First-principles data

We ran rev-vdW-DF2 on the reaction AlCl2F* → AlCl2* + F* on Al-terminated Al3Ti(110) (remark: this method puts whole depositions too far uphill) and found that its reaction energy relative to isolated adsorbed species, without coadsorbate interactions is 0.44 eV.

When the reaction Si-H* + MoO2Cl2 → Si-MoO2Cl* + HCl on H-terminated Si(110) (one H per top-layer Si atom) (lateral cell area: 1.25 nm²) is calculated with rev-vdW-DF2//r2SCAN+rVV10 (remark: not checked against measurements; the product isn't quite the equation's), the reaction energy including product desorption, relative to the separated reactants is 0.77 eV.

When the elementary step COH* → CO* + H* on β-Mo2N(001) (Mo/N termination) is calculated with RPBE//rev-vdW-DF2 (remark: not checked against measurements), the reaction energy relative to isolated adsorbed species, without coadsorbate interactions is -0.70 eV.

When cleavage of iodine from surface-bound AlFI, with AlF and I both staying adsorbed, on Al3Ta(110) terminated by aluminum is calculated with rev-vdW-DF2 (remark: this method puts whole depositions too far uphill), the reaction energy relative to isolated adsorbed species, without coadsorbate interactions is 0.46 eV.

We ran rev-vdW-DF2 on r2SCAN+rVV10 geometries on the reaction Si-O + H2O → Si-OH + H-O of one molecule with one Si-O bond in MgSiO3 glass (at one 1.55 Å bond of the attacked SiO4 unit, selected for low transition-state energy, the leaving O bridging 1 Si and 1 Mg at an angle of 151°) (remark: the same calculation in r2SCAN+rVV10 missed its lab check on reaction energies; a learned potential made the glass; other bonds change too; the search is unsure in glasses with a metal; the attacked bond doesn't fully break) and found that its ΔE_r with respect to the isolated gas molecule and the empty glass host (exothermic if < 0) is -0.24 eV.

When the elementary step Si3H8* + Cl* → SiH3SiH2SiH2* + HCl* on hexagonal MoSi2(10-11) with Si termination is calculated with rev-vdW-DF2 (remark: not checked against measurements; a bond is so stretched that an adsorbate may be little more than its pieces), the reaction energy relative to isolated adsorbed species, without coadsorbate interactions is 0.28 eV.

When the reaction Et2S2 → C2H5S* + C2H5S* (Et2S2 = diethyl disulfide) on Mo (110), bare (lateral cell area: 1.12 nm²) is calculated with RPBE//r2SCAN+rVV10 (remark: not checked against measurements), the reaction energy from the separated reactants to the adsorbed products is -3.89 eV.

We ran RPBE//rev-vdW-DF2 on CHCCHCHC(ads) → CCHCHC(ads) + CH(ads) on W(110) (remark: not checked against measurements) and found that its reaction energy relative to isolated adsorbed species, without coadsorbate interactions is -0.42 eV.

We ran r2SCAN+rVV10//rev-vdW-DF2 on IrCl(CO)2(ads) → IrCl(CO)(ads) + CO(ads) on Ir(111) (remark: this method puts whole depositions too far uphill) and found that its reaction energy relative to isolated adsorbed species, without coadsorbate interactions is -0.48 eV.

We ran rev-vdW-DF2 on the bond scission of adsorbed CH3CC that gives CH2CC* and H* on copper (111) (remark: not checked against measurements) and found that its reaction energy relative to isolated adsorbed species, without coadsorbate interactions is 0.68 eV.

When the reaction Ta(NMe2)5 → Ta(NMe2)4* + NMe2* (dissociative adsorption) on bare amorphous InGaZnO4 (1.16 nm² slab cell) is calculated with r2SCAN+rVV10 (remark: not checked against measurements; one patch of a glass that a learned potential made; other bonds change too), the E_rxn (product vs. separated reactants) is -3.79 eV.

When the decomposition of the HF adsorbate to F and H adatoms on silicon-terminated CoSi2(111) is calculated with optB88-vdW//rev-vdW-DF2 (remark: not checked against measurements), the reaction energy relative to isolated adsorbed species, without coadsorbate interactions is -1.23 eV.

We ran RPBE//rev-vdW-DF2 on CH3CHCH(ads) → CH3CCH(ads) + H(ads) on CoAl(110) with mixed Al/Co termination (remark: not checked against measurements) and found that its reaction energy relative to isolated adsorbed species, without coadsorbate interactions is -0.61 eV.

When the reaction Ti(N(CH3)2)Cl* → TiCl* + N(CH3)2* on Si-terminated C54-TiSi2(111) is calculated with RPBE//rev-vdW-DF2 (remark: this method puts whole depositions too far uphill), the reaction energy relative to isolated adsorbed species, without coadsorbate interactions is 0.05 eV.

When the reaction CH3* + O* → CH2* + OH* on the Co(0001) surface is calculated with r2SCAN+rVV10//rev-vdW-DF2 (remark: not checked against measurements), the reaction energy relative to isolated adsorbed species, without coadsorbate interactions is 0.41 eV.

We ran HSE06-D3(BJ)//r2SCAN+rVV10 on the reaction Ru(tmm)(CO)3 → Ru(tmm)(CO)2* + CO (Ru(tmm)(CO)3 = tricarbonyl(trimethylenemethane)ruthenium) at a full inhibitor layer of (dimethylamino)trimethylsilane (bound by SiMe3(NMe2) + H* → SiC3H9* + C2H7N; 2.0 per nm²) on β-Si3N4(0001) with 6.0 OH/nm² and 6.0 NH/nm² (lateral cell area: 1.50 nm²) (remark: not checked against measurements; the slab has a lower form) and found that its reaction energy from the separated reactants to the adsorbed products is 2.06 eV and its reaction energy including product desorption, relative to the separated reactants is 2.07 eV.

We ran r2SCAN+rVV10//rev-vdW-DF2 on the reaction TiH(N(CH3)2)2Cl* + H* → Ti(N(CH3)2)2Cl* + H2* on Al-terminated γ-TiAl(110) (remark: this method puts whole depositions too far uphill; the slab's lower magnetic state isn't used) and found that its reaction energy relative to isolated adsorbed species, without coadsorbate interactions is 1.11 eV.

When the reaction Si(CH3)3(OC(CF3)(CHC(CF3)(O)))* → Si(CH3)2(OC(CF3)(CHC(CF3)(O)))* + CH3* on Ru(0001) is calculated with RPBE//rev-vdW-DF2 (remark: not checked against measurements), the reaction energy relative to isolated adsorbed species, without coadsorbate interactions is -0.28 eV.

We ran RPBE//r2SCAN+rVV10 on the etch step *AuCl2 + *Cl → AuCl3(g) (the Au is an adatom, and takes Cl from the terrace) on Au(111) with 0.9×10¹⁴ cm⁻² Cl adsorbed on the terrace (lateral cell area of 1.16 nm²) (remark: not checked against measurements) and found that its net reaction energy after product desorption is 1.81 eV, its ΔE_reaction (product adsorbed, most stable form found) is 0.57 eV and its negative of the adsorption energy of the gaseous product in its most stable adsorbed form found is 1.24 eV.

We ran ωB97M-V//r2SCAN+rVV10 on the reaction [C6H4N3]* + HfCl4 → Cl* + [C6H4N3]HfCl3 at a full inhibitor layer of benzotriazole (bound by benzotriazole + OH* → C6H4N3* + H2O; 2.1 per nm²), less one molecule per cell, on amorphous SiO2 with 4.1×10¹⁴ OH/cm² (lateral cell area: 1.45 nm²) (remark: not checked against measurements; one patch of a glass that a learned potential made; the reference layer relaxed to a lower form; the slab has a lower form) and found that its reaction energy from the separated reactants to the adsorbed products is -0.39 eV and its reaction energy including product desorption, relative to the separated reactants is 0.63 eV.

When cleavage of chlorine from surface-bound SiClF2, with SiF2 and Cl both staying adsorbed, on NiSi2(111) terminated by silicon is calculated with RPBE//rev-vdW-DF2 (remark: not checked against measurements), the reaction energy relative to isolated adsorbed species, without coadsorbate interactions is 0.21 eV.

We ran rev-vdW-DF2 on r2SCAN+rVV10 geometries on the reaction Si-N + H2O → Si-OH + H-N of one molecule with one Si-N bond in silicon-rich hydrogenated amorphous silicon nitride (SiN:H) with 13% H (modelled as Si52N56H16) (at one 1.75 Å bond picked as typical, with the attacked Si bonded to 1 H and 3 N, and the leaving N to 3 Si at angles of 108° and 125° to the bond) (remark: the same calculation in r2SCAN+rVV10 missed its lab check on reaction energies; the glass is a bond-switching model; the attacked bond doesn't fully break) and found that its ΔE_r with respect to the isolated gas molecule and the empty glass host (exothermic if < 0) is 0.97 eV.

We ran r2SCAN+rVV10//rev-vdW-DF2 on H2O(ads) → OH(ads) + H(ads) on NiAl(110) with mixed Al/Ni termination (remark: not checked against measurements) and found that its reaction energy relative to isolated adsorbed species, without coadsorbate interactions is -0.61 eV.

We ran optB88-vdW//rev-vdW-DF2 on the reaction AlI3* + RhCl3* → AlClI3* + RhCl2* on Al/Rh-terminated RhAl(110) (remark: this method puts whole depositions too far uphill) and found that its reaction energy relative to isolated adsorbed species, without coadsorbate interactions is -0.57 eV.

When the bond scission of adsorbed CH3CNHC that gives CH3CNC* and H* on rhodium (111) is calculated with rev-vdW-DF2 (remark: not checked against measurements), the reaction energy relative to isolated adsorbed species, without coadsorbate interactions is 0.09 eV.

We ran r2SCAN+rVV10 on the reaction BuSH → SBu* + H* (by S-H scission; BuSH = butanethiol) on hydroxylated m-ZrO2(-111) with 4.5 bridging OH/nm² (lateral cell area: 1.33 nm²) (remark: not checked against measurements) and found that its ΔE_r for forming the adsorbed products from the non-interacting reactants, with the surface annealed is -1.33 eV.

We ran ωB97M-V//r2SCAN+rVV10 on the reaction O-H* + HfI4 → O-HfI3* + HI at a full inhibitor layer of ethanol (bound by EtOH + OH* → C2H5O* + H2O; 5.9 per nm²) on amorphous HfO2 with 6.7×10¹⁴ OH/cm² (lateral cell area: 1.19 nm²) (remark: not checked against measurements; one patch of a glass that a learned potential made; the separated products may be too high) and found that its reaction energy including product desorption, relative to the separated reactants is -0.77 eV.

When cleavage of iodine from surface-bound SiBr3I, with SiBr3 and I both staying adsorbed, on NbSi2(10-12) terminated by silicon is calculated with RPBE//rev-vdW-DF2 (remark: not checked against measurements), the reaction energy relative to isolated adsorbed species, without coadsorbate interactions is -1.18 eV.

When Ti(NH3)F(ads) → Ti(NH3)(ads) + F(ads) on TiN(100) with mixed N/Ti termination is calculated with r2SCAN+rVV10//rev-vdW-DF2 (remark: this method puts whole depositions too far uphill), the reaction energy relative to isolated adsorbed species, without coadsorbate interactions is 1.22 eV.

We ran HSE06-D3(BJ)//r2SCAN+rVV10 on the etch step *OH + *OH → *O + H2O(g) (H2O forming from OH and a neighbouring OH; once the site has reacted with 2 HBr) on bare α-Al2O3(0001) (1.37 nm² cell) (remark: not checked against measurements; the initial surface may have a lower form; the product is barely a minimum) and found that its reaction energy (to the adsorbed products, before desorption) is 1.48 eV.

When the reaction MoH(Cp)* → MoH* + (Cp)* on Si-terminated Mo3Si(110) is calculated with RPBE//rev-vdW-DF2 (remark: this method puts whole depositions too far uphill), the reaction energy relative to isolated adsorbed species, without coadsorbate interactions is 2.03 eV.

We ran RPBE//rev-vdW-DF2 on CH3CCC(CH3)O(a) → CH3C(O)CCCH2(a) + H(a) on the (110) face of CsCl-prototype RuSi terminated by both Ru and Si (remark: not checked against measurements) and found that its reaction energy relative to isolated adsorbed species, without coadsorbate interactions is 0.58 eV.